Simulation summary

| formula | symmetry | system | theory | remark | weakest principal component of the ¹H hyperfine interaction [MHz] | ¹H hyperfine parameter A2 (principal values ordered by magnitude) [MHz] | largest-magnitude principal value of the ¹H hyperfine tensor [MHz] |
|---|---|---|---|---|---|---|---|
| monoclinic ZrO2 | P21/c | Cl on O's site next to interstitial H, charge +1, spin 1/2, on the O site with 3 Zr at a mean 2.09 Å, about C1 symmetry, nucleus: H with 1 O at 0.97 Å and 1 Zr at 2.39 Å, part of the defect, 2.7 Å from the atom with the most spin | HSE06 | this charge is never the stable one | -2.09 | 2.75 | 9.23 |
| MgO | - | (B_Mg–H_i) defect complex, charge +1, spin 1/2, about Cs symmetry, nucleus: H with 1 O at 1.15 Å, part of the defect, 1.56 Å from the atom with the most spin | HSE06 | this charge is never the stable one | 145 | 148 | 279 |
| ferroelectric orthorhombic HfO2 | - | (N_O–H_i) defect complex, charge +1, spin 1/2, on the O site with 3 Hf at a mean 2.10 Å, about C1 symmetry, nucleus: H with 1 N at 1.02 Å and 1 Hf at 2.56 Å, part of the defect, 1.02 Å from the atom with the most spin | HSE06 | this charge is never the stable one; the electron may be partly the host's own | 14.7 | -39.1 | -72.7 |